Computed values

Compound & Space group & Functional & Remark & Heat of formation [eV/atom] \\
\hline
Cl1 P1 Pb1 Sn1 & No. 10 & LDA & - & -0.55 \\
Cd4HgTe5 & Imm2 & PBEsol & - & -0.32 \\
Mo2 W3 & No. 69 & PBEsol & - & 0.00 \\
K1 Rb3 S4 Se1 & No. 160 & PBE & - & -0.67 \\
C1 Se1 Te1 Ti2 & No. 63 & PET-MAD-S 1.6 (machine-learned potential) & doubtful: it includes the strain energy of another functional's geometry & -0.74 \\
Al2 Cd1 & No. 71 & RPBE & doubtful: it relaxed to a cell whose proportions differ from the given one's by over 8% & 0.14 \\
In3AlGaP5 & Cm & revPBE & doubtful: it includes the strain energy of another functional's geometry & -0.35 \\
C1 Hf1 N1 Ti1 & No. 99 & r2SCAN+rVV10 & doubtful: it includes the strain energy of another functional's geometry & -1.61 \\